DFT results

r2SCAN predicts that V_O–H complex near the a-SiO2/a-InGaZnO4 interface (1.5 Å into the amorphous SiO2 from interface 2) (remark: one site in one model; includes a wider rearrangement of the stack; an unsure charge correction; the passivant doesn't stay bonded at the defect; not checked against measurements) has an energy gain on capture of a free H atom (positive if bound), Fermi level at the a-InGaZnO4 valence band maximum of 4.78 eV, a H binding energy with EF at midgap of a-InGaZnO4 (free-atom reference, positive = bound) of 4.02 eV and a binding energy of H relative to a free H atom (positive if bound), Fermi level at the CBM of amorphous InGaZnO4 of 3.27 eV.

r2SCAN predicts that an O vacancy with added H near the interface of amorphous ZrO2 on amorphous Al2O3 (0.6 Å into the amorphous ZrO2 from interface 1) (remark: one site in one model; a lower structure may be missing; the passivant doesn't stay bonded at the defect; a nearby site is lower; a lower state of another sort isn't counted; includes a wider rearrangement of the stack; its depth differs with its charge; not checked against measurements) has an energy gain on capture of a free H atom (positive if bound), Fermi level at the a-ZrO2 valence band maximum of 4.30 eV and a H binding energy with EF at midgap of a-ZrO2 (free-atom reference, positive = bound) of 2.31 eV.